Task: estimate the PET-OMat-S (machine-learned potential) result for PbSrRb₂Br₆ (#14) (-1.2% uniaxial strain along [100]).
Answer: energy relative to the unstrained cell 0.418 meV/atom and uniaxial stress, positive in tension -0.279 GPa

Task: estimate the CHGNet 0.3.0+D3(BJ) (machine-learned potential) result for Mo2SeTe3 (P3m1) (+1.5% biaxial strain in the (0001) plane, other dimensions held).
Answer: energy relative to the unstrained cell 5.944 meV/atom and mean in-plane stress, positive in tension 2.419 GPa

Q: What does MACE-MPA-0 (machine-learned potential) give for FeSb₃ (#204) (+1.5% shear strain between [110] and [001])?
A: The energy relative to the unstrained cell is 0.651 meV/atom and the shear stress is 0.584 GPa.

Task: estimate the GFN1-xTB (tight binding) result for ordered Ge₀.₁₂₅Si₀.₈₇₅ (#215) (-3.6% biaxial strain in the (001) plane, other dimensions held).
Answer: energy relative to the unstrained cell 38.00 meV/atom and mean in-plane stress, positive in tension -8.315 GPa

Q: What does PBEsol give for 2H-GaCuO₂ (#194) (+1% biaxial strain in the (0001) plane)?
A: The energy relative to the unstrained cell is 1.891 meV/atom and the mean in-plane stress, positive in tension is 2.708 GPa.

Q: What does MACE-MPA-0 (machine-learned potential) give for TaTiRu2 (P4/mmm) (+1.5% shear strain between [110] and [001])?
A: The energy relative to the unstrained cell is 0.731 meV/atom and the shear stress is 1.032 GPa.

Task: estimate the PBEsol result for SrBaNBr (#160) (+2.4% uniaxial strain along [0001]).
Answer: energy relative to the unstrained cell 3.266 meV/atom and uniaxial stress, positive in tension 1.691 GPa

Q: What does PET-OMat-S (machine-learned potential) give for V3CrO8 (C2/m) (+3% biaxial strain in the (100) plane, other dimensions held)?
A: The energy relative to the unstrained cell is 25.51 meV/atom and the mean in-plane stress, positive in tension is 12.82 GPa.